Computed values

SrLa2TiO6 (C2/m) was studied in DFT (PBEsol) (remark: without LO-TO splitting), where its maximum zone-center phonon frequency (no LO-TO splitting) equals 667 cm^-1.